r²SCAN predicts that CdGa₄Bi₄Se (space group R3m) (at 2 GPa) has a ΔV/V_0 of -4.081 %. HSE06 predicts that Cs2NiTeO6 (space group P-3m1) (at 12 GPa) has a ΔV/V_0 of -20.27 %.